Calculations on ScCu₂GaO₄(112̄0) surface (P3̄m1) (slab thickness = 7.7 Å) with DFT (PBEsol) yield an E_surf of 1.0 J/m². With DFT (PBE), we obtain for Al₂CTe(112̄0) surface (R3m) (slab thickness = 9.0 Å) an E_surf of 0.4 J/m². With PET-OMat-S (machine-learned potential), we obtain for InGaAl₂Sb₄(010) surface (Cm) (slab thickness = 8.8 Å) an E_surf of 0.5 J/m². Calculations on the (001) surface of orthorhombic CaTiO3 (Pnma) (5.3 Å film) with PET-MAD-S 1.6 (machine-learned potential) yield an E_surf of 1.1 J/m². Calculations on the (001) surface of MgTiO3 (C2/m) (19.1 Å film) with DFT (PBE) (remark: doubtful: it includes the strain energy of another functional's geometry) yield an E_surf of 0.6 J/m². Calculations on Y₂TeO₆(101̄1) surface (R3̄) (slab thickness = 4.9 Å) with DFT (PBEsol) yield an E_surf of 0.8 J/m². With PBE+D3(BJ), we obtain for wurtzite gallium antimonide(101̄0) surface (slab thickness = 3.7 Å) (remark: doubtful: it includes the strain energy of another functional's geometry) an E_surf of 0.5 J/m². With PET-OMat-S (machine-learned potential), we obtain for MnWSi₂(010) surface (Amm2) (slab thickness = 6.0 Å) an E_surf of 2.2 J/m².